{"compound": "cubic silver arsenate (Ag3AsO4)", "space_group": "P-43n", "system": "mercury at the silver position (Hg(Ag)), site fraction 1/12", "method": "v2-sregTM", "density of states within about 0.4 eV of the Fermi level [states/eV per atom]": 0.066}
{"compound": "trigonal GaAl3AsSb3(11-20) slab", "space_group": "P3m1", "system": "10.7-Å-thick slab", "method": "LDA", "ionization potential [eV]": 5.14}
{"compound": "LaBrI2", "system": "isolated sheet", "method": "HISS", "electron affinity [eV]": 3.32}
{"compound": "orthorhombic Mn3B4 (manganese boride)", "space_group": "Immm", "method": "HSE06", "net moment [μB per atom]": 1.08}
{"compound": "tetragonal Ga-Bi compound Ga3Bi", "space_group": "P4mm", "method": "optB88-vdW", "remark": "doubtful", "density of states within about 0.4 eV of the Fermi level [states/eV per atom]": 0.482}
{"compound": "Ba2InTaO6", "space_group": "Fm-3m", "method": "evGW0@r²SCAN", "computed widest gap near the Fermi level [eV]": 6.240, "computed gap between filled and empty levels [eV]": 6.240}
{"compound": "BeZnS2", "space_group": "Pmn21", "method": "r2SCAN", "shear modulus (Hill average) [GPa]": 49.58, "Young's modulus (Hill average) [GPa]": 125.3, "Poisson's ratio (Hill average)": 0.264, "longitudinal speed of sound in a polycrystal [km/s]": 6.723, "transverse speed of sound in a polycrystal [km/s]": 3.809, "elastic Debye temperature [K]": 492.1}
{"compound": "monoclinic In5AlAs3Sb3", "space_group": "Pm", "system": "neutral indium-on-arsenic antisite (In(As)) (site 1 of 3), 24-atom host supercell, chemical potentials taken from the elemental phases", "method": "PBEsol", "remark": "doubtful", "defect formation energy [eV]": 1.42}
{"compound": "hexagonal Mg-Ga compound Mg2Ga(0001) slab", "space_group": "P63/mmc", "system": "7.2-Å-thick slab", "method": "PBEsol", "remark": "doubtful", "density of states within about 0.2 eV of the Fermi level [states/eV per atom]": 0.504}
{"compound": "hexagonal neptunium trichloride (NpCl3)", "space_group": "P63/m", "system": "(0001) facet, 4.2-Å-thick slab", "method": "r2SCAN", "remark": "doubtful: it includes the strain energy of another functional's geometry", "surface energy [J/m²]": 0.11}
{"compound": "cubic Zr-In compound Zr7In", "space_group": "Fm-3m", "method": "LDA", "density of states within about 0.4 eV of the Fermi level [states/eV per atom]": 1.426}
{"compound": "Ca2ScAl2Se6", "space_group": "C2", "method": "AM05", "remark": "doubtful: it includes the strain energy of another functional's geometry", "energy of formation [eV per atom]": -1.32}
{"compound": "trigonal InGa3Al2N6 (indium gallium aluminum nitride)", "space_group": "P31m", "system": "(10-10) facet, 9.6-Å-thick slab", "method": "PBEsol", "computed band gap [eV]": 1.86}
{"compound": "monoclinic NbWGe4 (niobium tungsten germanide)", "space_group": "C2/m", "system": "(110) facet, 6.2-Å-thick slab", "method": "LDA", "work function [eV]": 4.85}
{"compound": "orthorhombic WSnS3Se(110) slab", "space_group": "Imm2", "system": "5.1-Å-thick slab", "method": "PBEsol", "remark": "doubtful", "density of states within about 0.2 eV of the Fermi level [states/eV per atom]": 0.358}
{"compound": "FeNb2S6", "system": "sheet", "method": "MS-B86bl", "work function [eV]": 5.48}
{"compound": "rhombohedral YAgSSe", "space_group": "R-3m", "system": "phosphorus at the sulfur position (P(S)), site fraction 1/8", "method": "WC", "remark": "doubtful: the moment doesn't fit the electron count, so bands are partly filled on this k-mesh", "net spin moment of the cell [μB]": 0.778, "largest spin moment on one atom [μB]": 0.136}
{"compound": "orthorhombic KPbF2Br(110) slab", "space_group": "Cmcm", "system": "10.8-Å-thick slab", "method": "N12-SX", "electron affinity [eV]": 1.02}
{"compound": "tetragonal Pd-Cu-In compound Pd2CuIn", "space_group": "I4/mmm", "method": "PBEsol", "density of states within about 0.2 eV of the Fermi level [states/eV per atom]": 0.247, "mean Fermi velocity [10⁵ m/s]": 10.20, "shear modulus (Hill average) [GPa]": 53.27, "Young's modulus (Hill average) [GPa]": 144.2, "elastic constant C11 [GPa]": 210.1, "elastic constant C12 [GPa]": 130.8}
{"compound": "tetragonal Ti-Co-Pt-Al compound TiCoPtAl", "space_group": "I-4m2", "system": "zirconium at the titanium position (Zr(Ti)), site fraction 1/8", "method": "r2SCAN", "remark": "doubtful: the average over energy may be far from the value at the Fermi level itself, and can even change the other way", "density of states within about 0.4 eV of the Fermi level [states/eV per atom]": 0.522}
{"compound": "cubic Nb-Ir compound NbIr7", "space_group": "Fm-3m", "system": "neutral carbon in an interstitial position (C(i)), simulation box of 32 atoms", "method": "LDA", "density of states within about 0.4 eV of the Fermi level [states/eV per atom]": 0.744}
{"compound": "tetragonal Fe-Ni-Al compound Fe4NiAl5", "space_group": "P4/mmm", "method": "PBEsol", "net moment [μB per atom]": 0.23}
{"compound": "cubic K3NaNb4O12 (potassium sodium niobium oxide)", "space_group": "Im-3m", "method": "PBEsol", "volume [Å³ per atom]": 12.6}
{"compound": "monoclinic Ca-Ag-Cu-Ni compound Ca2Ag2CuNi7", "space_group": "Pm", "method": "PBEsol", "longitudinal speed of sound in a polycrystal [km/s]": 5.248, "transverse speed of sound in a polycrystal [km/s]": 2.808, "elastic Debye temperature [K]": 390.7}
{"compound": "rhombohedral Sr-Ca-Al compound Sr2CaAl9", "space_group": "R-3m", "system": "barium at the strontium position (Ba(Sr)), site fraction 1/8", "method": "WC", "density of states within about 0.4 eV of the Fermi level [states/eV per atom]": 0.412}
{"compound": "monoclinic Ag-Sn compound Ag3Sn4", "space_group": "C2/m", "method": "r2SCAN", "volume [Å³ per atom]": 23.4}
{"compound": "trigonal Pb2Sn4S3Se3", "space_group": "P-3m1", "system": "chlorine at the selenium position (Cl(Se)) (next to 6 Sn), site fraction 1/9", "method": "r2SCAN", "lattice constant a [Å]": 4.206, "lattice constant c [Å]": 21.02, "mean distance from the doped site to its 6 nearest neighbours [Å]": 3.139, "change in volume per atom [%]": 1.418}
{"compound": "triclinic HgTeCl", "space_group": "P-1", "method": "PET-OMAD-S+D3(BJ) (machine-learned potential)", "bulk modulus [GPa]": 32}
{"compound": "tetragonal Mn-Pt-Pd-Ni compound Mn6Pt2PdNi", "space_group": "P4mm", "method": "PBEsol+DMFT", "largest lasting moment of a d shell in the paramagnet [μB]": 3.839, "largest instantaneous moment of a d shell [μB]": 3.948}
{"compound": "tetragonal BaInAlTe4 (barium indium aluminum telluride)", "space_group": "P4/nbm", "method": "SevenNet-l3i5 (machine-learned potential)", "energy of formation [eV per atom]": -0.87}
{"compound": "tetragonal titanium monosulfide (TiS)", "space_group": "I41md", "system": "(100) facet, 11.2-Å-thick slab", "method": "HISS", "computed smallest direct gap [eV]": 0.548}
{"compound": "trigonal Co-Ag-Al compound CoAgAl2", "space_group": "P-3m1", "system": "indium at the aluminum position (In(Al)), site fraction 1/18", "method": "MACE-MPA-0 (machine-learned potential)", "substitution energy [eV]": 1.01}